When a copper vacancy defect paired with nitrogen in an interstitial position in CuAl$_{2}$ in I4/mcm is calculated with RPBE (remark: not checked against measurements), the formation energy relative to the most stable N site in the extreme Cu-rich limit, where a native defect has zero formation energy is 1.00 eV, the formation energy relative to the most stable N site in the extreme Al-rich limit, where a native defect has zero formation energy is 0.25 eV and the formation energy relative to the most stable N site, at the midpoint of the chemical potential range is 0.63 eV.